DFT results

With r2SCAN+SOC, we obtain for monoclinic AgAu5Zn3Ga6 in C2/m (widely separated impurity pair) a density of states within about 0.4 eV of the Fermi level of 0.341 states/eV per atom.
With DFT-LDA, we obtain for cubic RuPtZnAl in F-43m a density of states within about 0.2 eV of the Fermi level of 0.300 states/eV per atom and a mean Fermi velocity of 7.654 10⁵ m/s.